DFT results

a single Cl adatom on bare rutile TiO2(110) by transition-state theory on PBEsol with r2SCAN+rVV10's prefactor (remark: the same calculation in r2SCAN+rVV10 missed its lab check on barriers; depends on the slab's thickness) → hopping rate per path in the second easiest direction at 25 °C 0.80 s⁻¹, hopping rate per path in the second easiest direction at 100 °C 260 s⁻¹, hopping rate per path in the second easiest direction at 250 °C 190000 s⁻¹, hopping rate per path in the second easiest direction at 400 °C 7.5e+06 s⁻¹
single Ti atom adsorbed on Cu(110) at a biaxial strain of −1.5% by transition-state theory on PBEsol with r2SCAN+rVV10's prefactor (remark: not checked against measurements) → hopping rate per path in the second easiest direction at 25 °C 2.8e-17 s⁻¹, hopping rate per path in the second easiest direction at 100 °C 2.1e-11 s⁻¹, hopping rate per path in the second easiest direction at 250 °C 0.00011 s⁻¹, hopping rate per path in the second easiest direction at 400 °C 0.57 s⁻¹
isolated Bi_ad on Cl:Si(100)-(2×1) (one Si–Cl bond per dimer atom) by transition-state theory on PBEsol with r2SCAN+rVV10's prefactor (remark: the same calculation in r2SCAN+rVV10 missed its lab check on barriers; the adatom is metastable, as it's lower once it enters or rearranges the surface; the prefactor is assumed, and may be tenfold off; only a scale, as the barrier is under 3 kT) → hopping rate per path in the second easiest direction at 25 °C 6.2e+10 s⁻¹, hopping rate per path in the second easiest direction at 100 °C 8.9e+10 s⁻¹, hopping rate per path in the second easiest direction at 250 °C 1.3e+11 s⁻¹, hopping rate per path in the second easiest direction at 400 °C 1.7e+11 s⁻¹
Nb monomer on bare NiAl(110) by transition-state theory on RPBE with r2SCAN+rVV10's prefactor (remark: the same calculation in r2SCAN+rVV10 missed its lab check on barriers) → hopping rate per path in the second easiest direction at 25 °C 4.4 s⁻¹, hopping rate per path in the second easiest direction at 100 °C 1200 s⁻¹, hopping rate per path in the second easiest direction at 250 °C 700000 s⁻¹, hopping rate per path in the second easiest direction at 400 °C 2.4e+07 s⁻¹
one Zn adatom on a bare (001)-oriented surface of the tetragonal W<sub>2</sub>N polymorph with the β-Mo<sub>2</sub>N crystal structure by transition-state theory on r2SCAN+rVV10 with rev-vdW-DF2's prefactor (remark: this method missed its lab check on barriers; the slab's magnetism may be an artefact; the surface is metastable, as it has a lower form) → hopping rate per path in the second easiest direction at 25 °C 0.26 s⁻¹, hopping rate per path in the second easiest direction at 100 °C 170 s⁻¹, hopping rate per path in the second easiest direction at 250 °C 270000 s⁻¹, hopping rate per path in the second easiest direction at 400 °C 1.6e+07 s⁻¹
one Ge adatom on bare α-quartz SiO<sub>2</sub>(0001) with a siloxane-closed (Si–O–Si) termination by transition-state theory on r2SCAN+rVV10 (remark: this method missed its lab check on barriers; the search for paths was incomplete; a saddle lies slightly off the traced path; the prefactor is assumed, and may be tenfold off) → hopping rate per path in the second easiest direction at 25 °C 1.6e+09 s⁻¹, hopping rate per path in the second easiest direction at 100 °C 7.1e+09 s⁻¹, hopping rate per path in the second easiest direction at 250 °C 3.9e+10 s⁻¹, hopping rate per path in the second easiest direction at 400 °C 9.9e+10 s⁻¹
Au monomer on bare InP(110) by transition-state theory on rev-vdW-DF2 with r2SCAN+rVV10's prefactor (remark: the same calculation in r2SCAN+rVV10 missed its lab check on barriers) → hopping rate per path in the second easiest direction at 25 °C 0.0037 s⁻¹, hopping rate per path in the second easiest direction at 100 °C 3.4 s⁻¹, hopping rate per path in the second easiest direction at 250 °C 7900 s⁻¹, hopping rate per path in the second easiest direction at 400 °C 580000 s⁻¹
single Cr atom adsorbed on W(100) by transition-state theory on r2SCAN+rVV10 (remark: this method missed its lab check on barriers; functionals disagree on its spin; the slab's magnetism may be an artefact) → hopping rate per path in the second easiest direction at 25 °C 0.0072 s⁻¹, hopping rate per path in the second easiest direction at 100 °C 7.2 s⁻¹, hopping rate per path in the second easiest direction at 250 °C 19000 s⁻¹, hopping rate per path in the second easiest direction at 400 °C 1.5e+06 s⁻¹
isolated In_ad on H:Ge(100)-(2×1) (one Ge–H bond per dimer atom) by transition-state theory on HSE06//r2SCAN+rVV10 with r2SCAN+rVV10's prefactor (remark: the same calculation in r2SCAN+rVV10 missed its lab check on barriers; may depend on the cell and k-mesh) → hopping rate per path in the second easiest direction at 25 °C 1.9e+08 s⁻¹, hopping rate per path in the second easiest direction at 100 °C 1e+09 s⁻¹, hopping rate per path in the second easiest direction at 250 °C 6.8e+09 s⁻¹, hopping rate per path in the second easiest direction at 400 °C 2e+10 s⁻¹
single C atom adsorbed on Mo(100) by transition-state theory on RPBE with PBEsol's prefactor (remark: the same calculation in r2SCAN+rVV10 missed its lab check on barriers; probably depends on the cell's size) → hopping rate per path in the second easiest direction at 25 °C 7e-17 s⁻¹, hopping rate per path in the second easiest direction at 100 °C 5.3e-11 s⁻¹, hopping rate per path in the second easiest direction at 250 °C 0.00026 s⁻¹, hopping rate per path in the second easiest direction at 400 °C 1.4 s⁻¹
a single In adatom on bare wurtzite ZnO(10-10) by transition-state theory on r2SCAN+rVV10 (remark: this method missed its lab check on barriers; may depend on the cell and k-mesh) → hopping rate per path in the second easiest direction at 25 °C 5.7e-09 s⁻¹, hopping rate per path in the second easiest direction at 100 °C 7.9e-05 s⁻¹, hopping rate per path in the second easiest direction at 250 °C 4.1 s⁻¹, hopping rate per path in the second easiest direction at 400 °C 1700 s⁻¹
a single Pd adatom on Rh(110) by transition-state theory on r2SCAN+rVV10 with PBEsol's prefactor (remark: this method missed its lab check on barriers; the slab's magnetism may be an artefact) → hopping rate per path in the second easiest direction at 25 °C 1.2e-11 s⁻¹, hopping rate per path in the second easiest direction at 100 °C 5.8e-07 s⁻¹, hopping rate per path in the second easiest direction at 250 °C 0.12 s⁻¹, hopping rate per path in the second easiest direction at 400 °C 110 s⁻¹